First-principles data

protonolysis reaction WF4I2(g) + HI(g) → WF3I3(g) + HF(g) / transition-state theory with Eckart tunneling on ωB97M-V//ωB97X-D3(BJ) (remark: this method missed its lab check on rates) / log10(k_∞/k_coll) at 100 °C -19.9 / log10(k_∞/k_coll) at 200 °C -16.5 / log10(k_∞/k_coll) at 300 °C -14.2 / log10(k_∞/k_coll) at 400 °C -12.6
protonolysis reaction TiCl2F2(g) + HF(g) → TiClF3(g) + HCl(g) / transition-state theory with Eckart tunneling on ωB97M-V//ωB97X-D3(BJ) (remark: this method missed its lab check on rates) / log10(k_∞/k_coll) at 100 °C -7.4 / log10(k_∞/k_coll) at 200 °C -6.7 / log10(k_∞/k_coll) at 300 °C -6.2 / log10(k_∞/k_coll) at 400 °C -5.9
protonolysis reaction SiH2IN(CH3)2(g) + HI(g) → SiHI2N(CH3)2(g) + H2(g) / transition-state theory with Eckart tunneling on ωB97M-V//ωB97X-D3(BJ) (remark: this method missed its lab check on rates) / log10(k_∞/k_coll) at 100 °C -22.6 / log10(k_∞/k_coll) at 200 °C -18.6 / log10(k_∞/k_coll) at 300 °C -15.9 / log10(k_∞/k_coll) at 400 °C -14.0
CpNiNO + CH3OH → Ni(CH3O)(NO) + CpH (gas phase) / transition-state theory with Eckart tunneling on ωB97M-V//ωB97X-D3(BJ) (remark: this method missed its lab check on rates; spin-contaminated) / log10(k_∞/k_coll) at 100 °C -19.1 / log10(k_∞/k_coll) at 200 °C -15.9 / log10(k_∞/k_coll) at 300 °C -13.8 / log10(k_∞/k_coll) at 400 °C -12.3
gas-phase protolysis Ni(CH2CHCH2)Cp + CH3CH2OH → Ni(CH2CHCH2)(CH3CH2O) + CpH / transition-state theory with Eckart tunneling on ωB97M-V//ωB97X-D3(BJ) (remark: this method missed its lab check on rates) / log10(k_∞/k_coll) at 100 °C -17.9 / log10(k_∞/k_coll) at 200 °C -14.9 / log10(k_∞/k_coll) at 300 °C -13.2 / log10(k_∞/k_coll) at 400 °C -12.0
gas-phase protolysis Pt(CH3)2(cod) + CH3CH2OH → Pt(CH3CH2O)(CH3)(cod) + CH4, cod: 1,5-cyclooctadiene / transition-state theory with Eckart tunneling on ωB97M-V//ωB97X-D3(BJ) (remark: this method missed its lab check on rates) / log10(k_∞/k_coll) at 100 °C -23.0 / log10(k_∞/k_coll) at 200 °C -19.7 / log10(k_∞/k_coll) at 300 °C -17.4 / log10(k_∞/k_coll) at 400 °C -15.8
protonolysis reaction BBr2OCH3(g) + CH3OH(g) → BBr(OCH3)2(g) + HBr(g) / transition-state theory with Eckart tunneling on ωB97M-V//ωB97X-D3(BJ) (remark: this method missed its lab check on rates) / log10(k_∞/k_coll) at 100 °C -6.2 / log10(k_∞/k_coll) at 200 °C -6.1 / log10(k_∞/k_coll) at 300 °C -6.0 / log10(k_∞/k_coll) at 400 °C -6.0
gas-phase protolysis Mo(CH2CHCH2)Cp(CO)2 + HBr → MoCpBr(CO)2 + CH3CHCH2 / transition-state theory with Eckart tunneling on ωB97M-V//ωB97X-D3(BJ) (remark: this method missed its lab check on rates) / log10(k_∞/k_coll) at 100 °C -12.4 / log10(k_∞/k_coll) at 200 °C -10.7 / log10(k_∞/k_coll) at 300 °C -9.5 / log10(k_∞/k_coll) at 400 °C -8.7